At the r²SCAN level, Fe_Pt at the (111) CTB in platinum (space group Fm-3m, No. 225) (remark: this method missed its lab check) shows a change in the fault energy per 1% of sites (estimated for a dilute random solution) of -1.3 mJ/m².

According to r²SCAN, Mo on Hf's site at the I2 stacking fault on (0001) in Hf (space group P63/mmc) (remark: this method missed its lab check; a lower structure may be missing) has a change in the fault energy per 1% of sites (estimated for a dilute random solution) of -11.4 mJ/m².